Calculated properties

HSE06 gives In1 O2 Ta1 [R-3m] a lowest zone-centre optic mode frequency (negative when imaginary) of 37.58 cm⁻¹.
HSE06 gives Al1 Fe1 O4 [P2$_{1}$/c] (remark: not the ground state) an average volume per atom of 9 Å3/atom.